DFT results

formula  case  theory  remark  result
gas-phase reaction Co(acac)(cod) → Co(acac) + cod  acac: acetylacetonato, cod: 1,5-cyclooctadiene  a collision-limit estimate on r²SCAN-D4//PBE0-D3(BJ)  not checked against measurements; the functionals disagree widely; a ground state's spin is unsure  log10 of an upper bound on the high-pressure rate constant in s⁻¹ (200 °C) -7.5; log10 of an upper bound on the high-pressure rate constant in s⁻¹ (300 °C) -2.8; log10 of an upper bound on the high-pressure rate constant in s⁻¹ (400 °C) 0.5
gas-phase reaction V(NtBu)Br3 → V(NtBu)Br2 + Br  -  a collision-limit estimate on ωB97M-V//PBE0-D3(BJ)  not checked against measurements; unsure, as CCSD(T) disagrees  log10 of an upper bound on the high-pressure rate constant in s⁻¹ (200 °C) -8.5; log10 of an upper bound on the high-pressure rate constant in s⁻¹ (300 °C) -3.8; log10 of an upper bound on the high-pressure rate constant in s⁻¹ (400 °C) -0.5
gas-phase reaction SnH3Br → SnH3 + Br  -  a collision-limit estimate on r²SCAN-D4//PBE0-D3(BJ)  not checked against measurements  log10 of an upper bound on the high-pressure rate constant in s⁻¹ (200 °C) -20.0; log10 of an upper bound on the high-pressure rate constant in s⁻¹ (300 °C) -13.7; log10 of an upper bound on the high-pressure rate constant in s⁻¹ (400 °C) -9.3
gas-phase reaction SiH3Et → SiH3 + Et  -  a collision-limit estimate on CCSD(T)//PBE0-D3(BJ)  not checked against measurements  log10 of an upper bound on the high-pressure rate constant in s⁻¹ (200 °C) -19.6; log10 of an upper bound on the high-pressure rate constant in s⁻¹ (300 °C) -12.9; log10 of an upper bound on the high-pressure rate constant in s⁻¹ (400 °C) -8.2
gas-phase reaction SbCl2(NHMe) → SbCl2 + NHMe  -  a collision-limit estimate on ωB97M-V//PBE0-D3(BJ)  not checked against measurements  log10 of an upper bound on the high-pressure rate constant in s⁻¹ (200 °C) -9.4; log10 of an upper bound on the high-pressure rate constant in s⁻¹ (300 °C) -4.5; log10 of an upper bound on the high-pressure rate constant in s⁻¹ (400 °C) -1.1
gas-phase reaction MoCl5(NCMe) → MoCl5 + MeCN  NCMe: acetonitrile  a collision-limit estimate on ωB97M-V//PBE0-D3(BJ)  not checked against measurements  log10 of an upper bound on the high-pressure rate constant in s⁻¹ (200 °C) 11.4; log10 of an upper bound on the high-pressure rate constant in s⁻¹ (300 °C) 12.5
gas-phase reaction AlH3(CO) → AlH3 + CO  -  a collision-limit estimate on PBE0-D3(BJ)  not checked against measurements  log10 of an upper bound on the high-pressure rate constant in s⁻¹ (200 °C) 10.2; log10 of an upper bound on the high-pressure rate constant in s⁻¹ (300 °C) 11.2; log10 of an upper bound on the high-pressure rate constant in s⁻¹ (400 °C) 11.9
gas-phase reaction [Mg(NEt2)2]2 → 2 Mg(NEt2)2  -  a collision-limit estimate on PBE0-D3(BJ)  not checked against measurements  log10 of an upper bound on the high-pressure rate constant in s⁻¹ (200 °C) -4.1; log10 of an upper bound on the high-pressure rate constant in s⁻¹ (300 °C) 0.3; log10 of an upper bound on the high-pressure rate constant in s⁻¹ (400 °C) 3.3
gas-phase reaction Sb(NMe2) → Sb + NMe2  -  a collision-limit estimate on CCSD(T)//PBE0-D3(BJ)  not checked against measurements; a ground state's spin is unsure  log10 of an upper bound on the high-pressure rate constant in s⁻¹ (200 °C) -3.7; log10 of an upper bound on the high-pressure rate constant in s⁻¹ (300 °C) -0.3; log10 of an upper bound on the high-pressure rate constant in s⁻¹ (400 °C) 2.1
gas-phase reaction ReF2 → ReF + F  -  a collision-limit estimate on CCSD(T)//PBE0-D3(BJ)  not checked against measurements; a ground state's spin is unsure  log10 of an upper bound on the high-pressure rate constant in s⁻¹ (200 °C) -43.0; log10 of an upper bound on the high-pressure rate constant in s⁻¹ (300 °C) -32.6; log10 of an upper bound on the high-pressure rate constant in s⁻¹ (400 °C) -25.3
gas-phase reaction BMe2(hfac) → BMe2 + hfac  hfac: hexafluoroacetylacetonato  a collision-limit estimate on ωB97M-V//PBE0-D3(BJ)  not checked against measurements  log10 of an upper bound on the high-pressure rate constant in s⁻¹ (200 °C) -39.3; log10 of an upper bound on the high-pressure rate constant in s⁻¹ (300 °C) -28.6; log10 of an upper bound on the high-pressure rate constant in s⁻¹ (400 °C) -21.2
gas-phase reaction SnH3F → SnH3 + F  -  a collision-limit estimate on PBE0-D3(BJ)  not checked against measurements  log10 of an upper bound on the high-pressure rate constant in s⁻¹ (200 °C) -35.6; log10 of an upper bound on the high-pressure rate constant in s⁻¹ (300 °C) -26.4; log10 of an upper bound on the high-pressure rate constant in s⁻¹ (400 °C) -20.0
the gas-phase reaction SiH3(iPr) → SiH3 + iPr  -  a collision-limit estimate on CCSD(T)//PBE0-D3(BJ)  not checked against measurements  log10 of an upper bound on the high-pressure rate constant in s⁻¹ (200 °C) -18.2; log10 of an upper bound on the high-pressure rate constant in s⁻¹ (300 °C) -11.7; log10 of an upper bound on the high-pressure rate constant in s⁻¹ (400 °C) -7.2
gas-phase reaction AlMeCl2 → AlCl2 + Me  -  a collision-limit estimate on CCSD(T)//PBE0-D3(BJ)  not checked against measurements  log10 of an upper bound on the high-pressure rate constant in s⁻¹ (200 °C) -20.5; log10 of an upper bound on the high-pressure rate constant in s⁻¹ (300 °C) -13.8; log10 of an upper bound on the high-pressure rate constant in s⁻¹ (400 °C) -9.0
gas-phase reaction Ti(NH2)(NMe2)3 → Ti(NH2)(NMe2)2 + NMe2  -  a collision-limit estimate on ωB97M(2)//PBE0-D3(BJ)  not checked against measurements  log10 of an upper bound on the high-pressure rate constant in s⁻¹ (200 °C) -17.1; log10 of an upper bound on the high-pressure rate constant in s⁻¹ (300 °C) -10.7; log10 of an upper bound on the high-pressure rate constant in s⁻¹ (400 °C) -6.2
gas-phase reaction Ge(OEt)2 → Ge(OEt) + OEt  -  a collision-limit estimate on ωB97M(2)//PBE0-D3(BJ)  not checked against measurements  log10 of an upper bound on the high-pressure rate constant in s⁻¹ (200 °C) -23.4; log10 of an upper bound on the high-pressure rate constant in s⁻¹ (300 °C) -15.8; log10 of an upper bound on the high-pressure rate constant in s⁻¹ (400 °C) -10.4